stannite copper zinc silicon sulfide (space group I-42m, tetragonal) by HSE06 -> theoretical band gap 2.55 eV [expt.: Cu2ZnSiS4 (orthorhombic, wurtzite-derived, Pmn21): band gap = 2.94 eV]